Ni$_3$PtGeSi$_3$ [Pm] was studied in DFT (r2SCAN), where its density of states within about 0.4 eV of the Fermi level equals 0.294 states/eV per atom and its energy of mixing from Ni4GeSi3 and Pt4GeSi3 in the Pm structure equals -1.637 meV/atom.
Nitrogen-site oxygen (site 2 of 2) in La$_2$Hf$_3$CN$_4$ [R$\bar{3}$m] (doped with 25% oxygen) was studied in DFT (r2SCAN), where its density of states within about 0.4 eV of the Fermi level equals 0.243 states/eV per atom.
Nitrogen-site fluorine (site 2 of 2) in δ3-MoN (1/16 substitution) was studied in DFT (r2SCAN), where its density of states within about 0.4 eV of the Fermi level equals 0.385 states/eV per atom.
Within LAK, PbSi$_4$Ge$_5$ [Cm] is found to have a density of states within about 0.4 eV of the Fermi level of 0.106 states/eV per atom.
FeCoNi2B4 [Pm] was studied in DFT (PBEsol) (remark: doubtful: the average over energy may be far from the value at the Fermi level itself, and can even change the other way), where its density of states within about 0.4 eV of the Fermi level equals 0.391 states/eV per atom.
Within GFN1-xTB (tight binding), neutral interstitial tungsten in TaW$_2$MoSe$_8$ [Pmm2] (simulation box of 24 atoms) (remark: doubtful: the cells may differ in a second way, such as a distortion that only some of them made, so their differences needn't come from the stated change) is found to have a density of states within about 0.4 eV of the Fermi level of 0.352 states/eV per atom.
Within DFT-LDA, SnGeSi [P3m1] is found to have a density of states within about 0.4 eV of the Fermi level of 0.081 states/eV per atom.
Cobalt-site gold in TiNbCo$_4$ [F$\bar{4}$3m] (1/16 substitution) was studied in DFT-LDA, where its density of states within about 0.4 eV of the Fermi level equals 1.343 states/eV per atom.
Nb substituting for Zr in HfZr [P-6m2] (under -3% of biaxial strain in the (0001) plane, 1 in 18) was studied in LAK, where its density of states within about 0.4 eV of the Fermi level equals 0.866 states/eV per atom.
Zn substituting for Al in W2AlGaB2 [C2] (1 in 5) was studied in DFT (PBEsol), where its density of states within about 0.4 eV of the Fermi level equals 0.202 states/eV per atom.
Within DFT (PBE), Ir substituting for Co in MnCoGe2 [P6/mmm] (1 in 9) is found to have a density of states within about 0.4 eV of the Fermi level of 0.628 states/eV per atom, a spin polarisation near the Fermi level of 8.42 %, a net spin moment of the cell of 15.69 μB and a largest spin moment on one atom of 1.945 μB.
Within DFT (PBE), a neutral Ta vacancy in Ti2TaAl5 [P4/mmm] (32-atom cell) is found to have a density of states within about 0.4 eV of the Fermi level of 0.585 states/eV per atom.
Within DFT (PBEsol), Ag [Fm$\bar{3}$m] (remark: doubtful) is found to have a density of states within about 0.4 eV of the Fermi level of 0.309 states/eV per atom.
Within r2SCAN+rVV10, V$_6$AlSb [Pm$\bar{3}$] is found to have a density of states within about 0.4 eV of the Fermi level of 1.120 states/eV per atom.
Hf$_2$ZrCN$_2$ [Pm] was studied in DFT (r2SCAN), where its density of states within about 0.4 eV of the Fermi level equals 0.255 states/eV per atom and its energy of mixing from Hf3CN2 and Zr3CN2 in the P21/m structure equals 0.700 meV/atom.
Within LDA (VWN), sulfur-site antimony in FeS [P4/nmm] (doped with 25% antimony) is found to have a density of states within about 0.4 eV of the Fermi level of 0.847 states/eV per atom.
Within DFT-LDA, a neutral molybdenum monovacancy in MoSi$_3$C$_4$ [P3m1] (simulation box of 32 atoms) (remark: doubtful: the average over energy may be far from the value at the Fermi level itself, and can even change the other way) is found to have a density of states within about 0.4 eV of the Fermi level of 0.230 states/eV per atom.
Within rVV10, NbWSSe$_3$ [P3m1] is found to have a density of states within about 0.4 eV of the Fermi level of 0.395 states/eV per atom.
Within DFT (PBEsol), selenium-site bismuth in GeSb$_2$Se$_2$Te$_2$ [R$\bar{3}$m] (1/8 substitution) is found to have a density of states within about 0.4 eV of the Fermi level of 0.379 states/eV per atom.
Within DFT (PBE), CuAgCd [Cmcm] is found to have a density of states within about 0.4 eV of the Fermi level of 0.348 states/eV per atom.
Palladium-site gold (site 2 of 4) in Pd$_4$SiGe$_3$ [P2$_1$/m] (doped with 6.25% gold) was studied in DFT (PBEsol), where its density of states within about 0.4 eV of the Fermi level equals 0.287 states/eV per atom.
N_S (next to 3 V) in trigonal VScS₂Se₂ [No. 156] (1 of 8 replaced) was studied in PBE+D3(BJ), where its density of states within about 0.4 eV of the Fermi level equals 0.460 states/eV per atom, its spin polarisation near the Fermi level equals -2.74 %, its net spin moment of the cell equals 1.621 μB and its largest spin moment on one atom equals 0.353 μB.
Within DFT (PBEsol), Ti substituting for Mo in CrMoCN [P3m1] (1 in 9) (remark: doubtful) is found to have a density of states within about 0.4 eV of the Fermi level of 0.421 states/eV per atom.
Within DFT-LDA, nitrogen-site phosphorus (site 4 of 4) in TiMoN$_2$ [P3m1] (doped with 25% phosphorus) is found to have a density of states within about 0.4 eV of the Fermi level of 0.523 states/eV per atom, a net spin moment of the cell of 0.000 μB and a largest spin moment on one atom of 0.000 μB.
A (10$\bar{1}$0)-oriented surface of WN [P6$_3$mc] (10.0 Å thick film) was studied in DFT (PBE), where its density of states within about 0.4 eV of the Fermi level equals 0.586 states/eV per atom.
Within DFT (PBE), H substituting for O (site 1 of 4) in HfZrNb2O8 [P-4m2] (12.5% H) is found to have a density of states within about 0.4 eV of the Fermi level of 0.505 states/eV per atom.
A neutral sodium monovacancy (14-fold site) in NaPt$_3$B [P6/mmm] (simulation box of 30 atoms) was studied in DFT (PBEsol), where its density of states within about 0.4 eV of the Fermi level equals 0.297 states/eV per atom.
Within DFT (PBEsol), hafnium-site scandium (site 2 of 2) in Hf$_4$TiC$_5$ [C2/m] (1/12 substitution) is found to have a density of states within about 0.4 eV of the Fermi level of 0.172 states/eV per atom.
HfNbCN [R3m] was studied in rev-vdW-DF2, where its density of states within about 0.4 eV of the Fermi level equals 0.327 states/eV per atom.
Within DFT (PBEsol), BaN$_2$ [C2/c] is found to have a density of states within about 0.4 eV of the Fermi level of 0.493 states/eV per atom.
Within DFT (PBE), SrCu$_2$Sb$_2$ [Cmme] is found to have a density of states within about 0.4 eV of the Fermi level of 0.283 states/eV per atom.
Within DFT (PBEsol), a neutral Si vacancy (next to 6 Hf and 2 Si) in C49 HfSi2 [Cmcm] (30-atom cell) is found to have a density of states within about 0.4 eV of the Fermi level of 0.241 states/eV per atom.